Crystal & System & Method & Remark & E_t − E_V (+2/+1, m-HfO2) [eV] & E_t − E_V (+1/0, m-HfO2) [eV] & E_t − E_V (0/-1, m-HfO2) [eV] \\
\hline
an O vacancy near the interface of monoclinic HfO2(001) on amorphous SiO2 & 5.9 Å into the monoclinic HfO2 from interface 1, at a site bonded to 3 Hf & DFT-r2SCAN & one site in one model; the same calculation in HSE06 missed its lab check & 2.80 & 3.33 & 4.57 \\